At the r2SCAN+rVV10 shifted to the HSE06 gap level, CsAgTcCl6 (P-31c) shows a theoretical energy difference ΔE (absorption onset minus band gap) of 0.00 eV, a photon energy hν at the 10 per micron onset of direct absorption of 2.73 eV, a direct absorption coefficient at 589 nm of 0.00 per μm and an ideal solar cell efficiency η (thickness L = 0.5 μm, direct absorption) of 7.6 %.

According to r2SCAN, magnesium rhodium silicide (MgRh₂Si) (#123) has a width of the energy range where the principal components of Re ε differ in sign of 0.00 eV and a mean imaginary dielectric constant ε₂ due to interband transitions at wavelengths of 800 to 2500 nm of 20.

According to r2SCAN, YMg₂ intermetallic (#62) has a 450 nm reflectance of 57 %, a 550 nm reflectance of 57 %, a 633 nm reflectance of 57 % and a 650 nm reflectance of 58 %.

According to r2SCAN, HfTa₂Rh₅ intermetallic (#55) has a 400–700 nm absorption cross section per volume of a sphere in water in the small-particle limit of 8.6 μm²/μm³ and a 700–1350 nm absorption cross section per volume of a sphere in water in the small-particle limit of 3.5 μm²/μm³.

At the r2SCAN level, SrY3S4 (Cmmm) shows a visible transmittance T_vis at a film thickness of 10 nm of 85 %, a width of the energy range where the principal components of Re ε differ in sign of 0.00 eV and a mean imaginary dielectric constant ε₂ due to interband transitions at wavelengths of 800 to 2500 nm of 7.3.

According to r2SCAN, YPd₃Ga₂ intermetallic (#194) has an unscreened plasma frequency of 5.22 eV, a root mean square (RMS) electron velocity on the Fermi surface of 6.67 ×10⁵ m/s, a ρ_0 × λ of 12.8 ×10⁻¹⁶ Ω m², a smallest principal plasma frequency of 4.47 eV, a largest principal value of ω_p of 5.56 eV and an electrical resistivity times electron mean free path (ρ·λ) for transport along the best axis of 11.3 ×10⁻¹⁶ Ω m².

At the r2SCAN level, yttrium gallium sulfide (Y₆GaS₄) (#63) shows an unscreened plasma frequency of 2.41 eV, a root mean square (RMS) electron velocity on the Fermi surface of 3.25 ×10⁵ m/s, a ρ_0 × λ of 30.4 ×10⁻¹⁶ Ω m², a smallest principal plasma frequency of 1.88 eV, a largest principal value of ω_p of 2.72 eV and an electrical resistivity times electron mean free path (ρ·λ) for transport along the best axis of 26.5 ×10⁻¹⁶ Ω m².

At the r2SCAN level, Y₆CoGa₂ intermetallic (#189) shows a magnetic moment per atom of 0.2 Bohr magnetons per atom.

At the r2SCAN level, Mg2Rh3Sn2 (R3m) shows an average Bader volume per Mg atom of 5.7 Å³, an average Bader volume per Rh atom of 22.4 Å³ and an average Bader volume per Sn atom of 21.6 Å³.

According to r2SCAN + spin-orbit coupling, manganese cobalt ruthenium antimonide (MnCoRuSb) (#216) has a spin-only magnetisation of 1.02 T.

At the r2SCAN+rVV10 level, TlLaZnSe3 (Cmcm) shows a Tl 6s PDOS per atom integrated over occupied states of 1.9, a normalized first moment of the occupied Tl 6s projected density of states about the VBM of -4.16 eV, a Tl 6p PDOS per atom integrated over occupied states of 0.9, a La 5d PDOS per atom integrated over occupied states of 1.8, a La 4f PDOS per atom integrated over occupied states of 0.2 and a normalized first moment of the occupied La 4f projected density of states about the VBM of -1.11 eV.

At the r2SCAN level, silver gold fluoride (AgAuF₇) (#62) shows an enthalpy of formation of -1.1 eV per atom.

According to r2SCAN, Ti₂RhSn intermetallic (#123) has an elastic shear modulus of 54.5 GPa, a Young's modulus of 146 GPa, a Poisson's ratio ν of 0.34, a ρ of 7.87 g/cm3, a B of 150 GPa and a universal anisotropy of 2.3.

At the r2SCAN level, LaRh₃Sn₂ intermetallic (#191) shows an avg. Bader charge (La) of 1.63 e, an avg. Bader charge (Rh) of -0.78 e and an avg. Bader charge (Sn) of 0.36 e.

According to r2SCAN, Ni6RhIr (P-6m2) has an unsigned on-site spin magnetic moment (Ni, w/ SOC) of 0.92 Bohr magnetons, an unsigned on-site spin magnetic moment (Rh, w/ SOC) of 0.99 Bohr magnetons, an unsigned on-site spin magnetic moment (Ir, w/ SOC) of 0.84 Bohr magnetons and a total spin moment (SOC included) of 6.97 μB per formula unit.

At the r2SCAN+rVV10 level, C₇H₁₇NaO₁₀ (#4) shows an elastic stiffness C11 of 33.7 GPa, an elastic stiffness C12 of 25.8 GPa, an elastic stiffness C13 of 18.2 GPa, an elastic stiffness C22 of 40.1 GPa, an elastic stiffness C23 of 12.1 GPa and an elastic stiffness C33 of 36.4 GPa.

At the r2SCAN level, CaPd3PtB (P6/mmm) shows an interband imaginary permittivity ε″ at 3 eV of 12 and an interband imaginary permittivity ε″ at 5 eV of 4.2.

According to r2SCAN+U, brackebuschite (Pb₂MnV₂O₈(OH)) has a convex hull distance ΔE_hull of 0.0 meV/atom, a ρ of 6.12 g/cm3 and a ΔH_f (incl. SOC) of -1.953 eV per atom.

At the r2SCAN level, Fe6Ge2N (P4/mmm) shows an interband imaginary permittivity ε″ at 3 eV of 14 and an interband imaginary permittivity ε″ at 5 eV of 8.8.

According to r2SCAN, Sr₂MgNi₂ intermetallic (#71) has a 450 nm reflectance of 55 %, a 550 nm reflectance of 57 %, a 633 nm reflectance of 55 % and a 650 nm reflectance of 55 %.

According to r2SCAN, CaLaPd₄ intermetallic (#216) has an electric field gradient V_zz at Ca of 0.00 ×10²¹ V/m², an electric field gradient V_zz at La of 0.00 ×10²¹ V/m², an electric field gradient V_zz at Pd of -11.4 ×10²¹ V/m², an asymmetry parameter η of the Pd EFG tensor of 0.00, a magnitude of C_Q(Pd) of 182 MHz and a position of the highest-frequency peak in the palladium NQR spectrum of 54.5 MHz.

At the r2SCAN level, Sr₂Al₂GeO₇ (#4) shows a first-order pressure coefficient of the electronic gap of 37.7 meV/GPa, a theoretical band gap volume deformation potential of -3.74 eV, a theoretical direct band gap deformation potential ∂E_g,dir/∂ln V of -3.40 eV and a B of 99.1 GPa.

At the r2SCAN level, calcium mercury germanide (CaHgGe) (#186) shows an interband imaginary permittivity ε″ at 0.5 eV of 3.1, an interband imaginary permittivity ε″ at 0.75 eV of 9.4, an interband imaginary permittivity ε″ at 1 eV of 11, an interband imaginary permittivity ε″ at 1.25 eV of 16, an interband imaginary permittivity ε″ at 1.5 eV of 21 and an interband imaginary permittivity ε″ at 2 eV of 33.

According to r2SCAN+rVV10 shifted to the HSE06 gap, lanthanum scandium sulfide (La₃ScS₆) (#11) has a theoretical energy difference ΔE (absorption onset minus band gap) of 0.60 eV, a photon energy hν at the 10 per micron onset of direct absorption of 3.40 eV, a direct absorption coefficient at 589 nm of 0.048 per μm and an ideal solar cell efficiency η (thickness L = 0.5 μm, direct absorption) of 10.4 %.